{"formula": "α-cristobalite SiO2 (101) with silanol number αOH = 4.9 nm⁻² (single silanols)", "case": "C atom (in C6H13O3V; bonded to O and 2 C) of the adsorbed product of the step O-VO(OiPr)2* + H → O-VO(OiPr)(OCMe2)* + H2 (earlier: VO(OiPr)3 binds at O-H and loses OiPr as iPrOH), adsorption density 0.61 nm⁻²", "xc": "r2SCAN on r2SCAN+rVV10 geometries", "remark": "the product may have lower forms", "net Bader charge of the carbon atom in the ground state [e]": 0.92, "local spin moment ms(C) in the ground state [μB]": 0.02}